Calculated properties

Within r²SCAN+rVV10, bcc Na(100) on orthorhombic Cr₃C₂(101) is found to have a separation work of 1.16 J m-2, a shortest nearest-neighbour distance across the interface of 2.47 Å and a V_CPD of -1.82 eV.
cubic LaTe(100) on cubic CoSi(100) was studied in r²SCAN+rVV10, where its separation work equals 2.19 J m-2, its shortest nearest-neighbour distance across the interface equals 2.78 Å and its V_CPD equals -1.31 eV.
Within r²SCAN+rVV10, Fm-3m ThGe(100) on Pm-3m CuAu3(100), fit 2 is found to have a separation work of 2.47 J m-2, a shortest nearest-neighbour distance across the interface of 2.39 Å and a V_CPD of -1.13 eV.
half-Heusler LiZnP(110) on tetragonal GeO₂(110) was studied in r²SCAN+rVV10, where its separation work equals 0.663 J m-2, its shortest nearest-neighbour distance across the interface equals 1.96 Å and its interface dipole potential step ΔV equals -2.24 eV.